DFT results

Q: What does TASK give for LaPtPdIn$_{2}$ (P4/nmm) (remark: doubtful)?
A: The density of states within about 0.2 eV of the Fermi level is 0.587 states/eV per atom.